First-principles data

When Al₂MoTi₃ in P3̄m1 is calculated with r2SCAN, the formation energy from the elements is -0.42 eV atom⁻¹. When Hf6NiAl2 in P-62m is calculated with r2SCAN, the elongation of the Wulff shape is 1, the equilibrium morphology flatness is 1, the dominant facet family's share of the equilibrium crystal shape (ECS) area is 45 %, the area-weighted mean surface energy from the Wulff construction is 2.05 J/m^2, the formation energy of a 5 nm nanoparticle is -0.057 eV atom⁻¹ and the sphericity Ψ of the equilibrium particle shape is 0.96. When CoGa₃GeHo in I4mm is calculated with r²SCAN+rVV10, for its lowest face, the specific surface energy is 1.07 J/m^2 and the work function is 3.46 eV. When Co₅FeGa₆ in Immm is calculated with r2SCAN, the net magnetic moment μ is 0.00 μB per atom. We ran optB86b-vdW on β-HfNBr in R-3m and found that its crystallographic density D_x is 8.18 g/cm³ and its energy above the lowest-energy combination of other phases is -148 meV/atom. We ran r²SCAN+rVV10 on STa in P6₃/mmc and found that its crystallographic density D_x is 11.65 g/cm³, its energy above the lowest-energy combination of other phases is 221 meV/atom, its atomization energy per atom is 6.55 eV atom⁻¹ and its DOS at E_F is 0.56 per eV per atom. Experimentally, STa (phase not stated) has a density of 9.2 g/cm³. When the (0001) surface of Nb2CBi2 in R-3m is calculated with r²SCAN+D4, the electron work function is 4.09 eV. We ran r2SCAN on CdGeNa in P2₁/c and found that its shear modulus of elasticity is 20 GPa and its E is 51 GPa. We ran r2SCAN on CaCu₆Si₂ in P4/mmm and found that its net magnetic moment μ is 0.00 μB per atom. We ran r2SCAN on Ru₇W in Fm3̄m and found that its compression modulus is 332 GPa. We ran r2SCAN on IrO₄Tm in P2/c and found that its volume per atom is 12.1 A^3/atom. When Ba4Ti3O10 in Fmm2 is calculated with r2SCAN, the volume per atom is 14.0 A^3/atom.